At the r2SCAN meta-GGA level, the (011) surface of wolframite-type GaTaO4 (space group P2/c) shows a surface energy of 1.16 J m⁻².
At the r2SCAN meta-GGA level, the (41-50) surface of La3Au4 (space group R-3) shows a surface energy of 0.93 J m⁻².
At the r2SCAN+rVV10 level, monoclinic Sc₃MoN₄(121) (space group P2/c, monoclinic) shows a surface energy of 1.73 J m⁻².
According to r2SCAN+rVV10, the (10-14) surface of Bi4GeSe7 (space group P-3m1) has a surface energy of 0.44 J m⁻².
At the r2SCAN meta-GGA level, tetragonal Ca₇Ti₈SnO₂₄(110) (space group I4̄m2, tetragonal) shows a surface energy of 1.11 J m⁻².
At the r2SCAN meta-GGA level, cubic V₆MnGa(312) (space group Pm3̄, cubic) shows a surface energy of 2.72 J m⁻².
At the r2SCAN meta-GGA level, Ta₆Fe₇ μ phase(202̄5) shows a surface energy of 2.92 J m⁻².
At the r2SCAN meta-GGA level, rhombohedral Ti₄Rh₃(32̄1̄2) (space group R3̄, rhombohedral) shows a surface energy of 1.92 J m⁻².
At the DFT (PBEsol) level, a (101̄7) slab of rhombohedral PtB (platinum monoboride) (space group R3̄m, rhombohedral) shows a surface energy of 2.07 J m⁻².
According to r2SCAN+rVV10, the (001) surface of wurtzite-derived Zn2SbN3 (space group Cmc21) (remark: may be polar) has a surface energy of 1.64 J m⁻².
At the r2SCAN+U level, the (131) surface of La3VO6 (space group Cmc21) shows a surface energy of 0.94 J m⁻².
At the r2SCAN meta-GGA level, trigonal Fe₃AlSi₂(0001) (space group P3̄m1, trigonal) (spin-unpolarized) shows a surface energy of 2.84 J m⁻².
At the r2SCAN meta-GGA level, the (100) surface of Ca4Al2Si2O11 (space group C2) shows a surface energy of 1.44 J m⁻².
According to r2SCAN meta-GGA, triclinic Mg₈Hg₃ReS₁₂(010) (space group P1, triclinic) (alternative termination) has a surface energy of 0.53 J m⁻².
According to r2SCAN+rVV10, a (213) slab of tetragonal ZnSnSb₂ (zinc tin antimonide) (space group I4̄2d, tetragonal) (remark: may be polar) has a surface energy of 0.71 J m⁻².
According to r2SCAN meta-GGA, orthorhombic HfNb₂Mo(012) (space group Immm, orthorhombic) has a surface energy of 2.49 J m⁻².
At the r2SCAN+rVV10 level, triclinic Ag₄Zn₃Al₂(001) (space group P1̄, triclinic) shows a surface energy of 1.07 J m⁻².
According to r2SCAN meta-GGA, the (510) surface of Zr3P (space group P42/n) has a surface energy of 1.91 J m⁻².
At the r2SCAN+rVV10 level, orthorhombic ErAsTe(210) (space group Pnma, orthorhombic) shows a surface energy of 0.96 J m⁻².
According to r2SCAN+rVV10, the (130) surface of La2Te2S (space group Cmc21) has a surface energy of 0.64 J m⁻².
According to r2SCAN meta-GGA, triclinic K₂LiTa₆O₁₂(PO₄)₃(101̄) (space group P1, triclinic) has a surface energy of 0.88 J m⁻².
According to r2SCAN meta-GGA, the (1-10) surface of MoSb2O6 (space group P-1) has a surface energy of 0.26 J m⁻².
At the r2SCAN meta-GGA level, monoclinic Co₂Al₉(111̄) (space group P2₁/c, monoclinic) (spin-unpolarized) shows a surface energy of 1.48 J m⁻².
At the r2SCAN+rVV10 level, orthorhombic Ti₆Ge₅(101) (space group Ibam, orthorhombic) shows a surface energy of 1.95 J m⁻².